Calculated properties

crystal & space group & method & net moment [μB per atom] \\
\hline
SnTa₂O₆ & P3̄1m & r2SCAN meta-GGA & 0.00 \\